Simulation summary

1. NbZrHf6N8 (Cm), neutral vacant N site (site 7 of 8), 48-atom cell, from the pure elements: r2SCAN formation enthalpy 3.37 eV
2. HfTi5Ga6 (Immm), neutral Ti vacancy (site 1 of 3), 36-atom cell, from the pure elements: HSE06 (remark: doubtful: it includes the strain energy of another functional's geometry) formation enthalpy 2.00 eV